Computed values

PBEsol with a finer k-mesh on r2SCAN+rVV10 geometries run on TiN/o-ZrO₂/TiN stack in short circuit ((001)-oriented Pca2_1 film, Ti-terminated (111) electrodes), 8 cation planes thick, rock-salt TiN strained to fit the film, abrupt single-domain model, polarization counted from cubic fluorite, with 1/2 O removed for each outermost cation at its top interface, polarized toward the top interface (remark: not checked against measurements; includes any change in the interface's reconstruction) finished: energy change from the stoichiometric interface (relative to O2 at 0 K, uncorrected) = 5.11 eV per O removed